reaction Hf(Cp)* + H* → Hf* + CpH* on Hf/N-terminated HfN(100) by harmonic transition-state theory on optB88-vdW//rev-vdW-DF2 (remark: the same calculation in rev-vdW-DF2 missed its lab check on barriers; a lower minimum lies just before the saddle; only an estimate, as no saddle converged) => log10 of the forward rate constant in s⁻¹ at 200 °C, per site at unit coverages -10.6, log10 of the forward rate constant in s⁻¹ at 300 °C, per site at unit coverages -6.5, log10 of the forward rate constant in s⁻¹ at 400 °C, per site at unit coverages -3.7
indium gallium oxide (amorphous, 1 In per 1 Ga), In atom (bonded to 5 O; 3.90 Å from the defect) at an O vacancy with one H 2.6 Å away (charge -1; as H on metal; the missing O was bonded to 2 In and 1 Ga; the metals nearest to the vacant site are Ga at 1.6 Å, In at 1.9 Å, In at 2.0 Å, Ga at 3.6 Å and In at 3.7 Å) by r²SCAN (remark: such values missed their lab check, which had only other elements; a learned potential made the glass; metals trap two of the electrons, and in HSE06 such forms are almost never as stable as charge +1) => ¹¹⁵In NQCC (C_Q) -157 MHz, η$_{Q}$ 0.85
P-4m2 phase of Si$_{3}$Ge with thallium substituted for 3.12% of its germanium atoms (3.8×10²⁰ dopants per cm³), ordered alloy, periodic array of neutral dopants, at the undoped r2SCAN lattice, no spin-orbit coupling by r²SCAN (remark: not checked against measurements) => Bloch spectral weight of the unfolded band at the Fermi level E$_{F}$ 70 %, Tl-projected weight of the band at E$_{F}$ 8.6 %, host band weight on the substitution site before doping (at the Fermi surface) 1.1 %
bare Cu(100) substrate, ordered monolayer of the carboxylic acid C12H22O2 (R-COOH → RCOO* + ½ H2, R = undec-10-enyl), 3.94 molecules per nm², 1 per cell by BEEF-vdW on rev-vdW-DF2 geometries (remark: not checked against measurements) => ΔE$_{rxn}$ per molecule (vs uncoated surface + gas, negative if favourable) -1.22 eV, work function of the bare surface 4.77 eV